Computed values

We ran HSE06 ΔSCF on r2SCAN+rVV10 geometries on an O atom (in C9H17HfN2O3; bonded to O and C; accepting an H bond from O) of the adsorbed product of the step O-Hf(C5H5)(NMe2)2* + O3 → O-Hf(C5H5)(NMe2)(NMeCH2-OOOH)* (earlier: HfCp(NMe2)3 binds at O-H and loses NMe2 as HNMe2) on (101)-oriented α-cristobalite SiO₂ with a single-silanol surface concentration of 4.9 × 10¹⁴ cm⁻² (coverage = 0.61/nm2) (remark: its lab check passed, but had no case like this; the product may have lower forms; less sure, as electrons probably drifted into a level that the hole pulls down) and found that its binding energy Eb of the oxygen 1s level with respect to the vacuum level of the surface without adsorbates (calibrated to one measured line) is 539.31 eV and its XPS chemical shift of O 1s from the substrate component is 1.36 eV.

When a surface O atom (bonded to Hf, and to Si of the adsorbate; accepting an H bond from O; 1.1 Å below the adsorbate-free surface's top heavy atom) beside reacted SiCl4 (split into Cl3Si (on O) and Cl (on Hf)) on amorphous HfO2 with 6.7 OH per nm² (coverage 0.84 per nm²) is calculated with PBEsol ΔSCF on r2SCAN+rVV10 geometries (remark: its lab check passed, but had no case like this; one small patch, and a learned potential made the glass; other products may be lower), the binding energy Eb of the oxygen 1s level with respect to the vacuum level of the surface without adsorbates (calibrated to one measured line) is 536.14 eV and the XPS chemical shift of O 1s from the substrate component is 1.63 eV.